First-principles data

GeHf3C3Sn [#156] by PET-OMat-S (machine-learned potential) (remark: without LO-TO splitting) -> top zone-centre optical mode 676 cm^-1
InGaTe2 [I4/mcm], +2.4% uniaxial strain along [001] by PET-OMAD-S (machine-learned potential) (remark: without LO-TO splitting) -> top zone-centre optical mode 207 cm^-1
Co3Al5 [#229] by GGA-PBEsol (remark: without LO-TO splitting) -> top zone-centre optical mode 504 cm^-1
rock-salt hafnium nitride by optB88-vdW (remark: without LO-TO splitting) -> top zone-centre optical mode 482 cm^-1